First-principles data

RPBE at r2SCAN's lattice gives a complex of a vanadium substitutional on Si and a C interstitial in 4H-SiC (4H polytype, charge state -1, C_3v symmetry) a bond length C-C (at the defect) of 1.389 Å.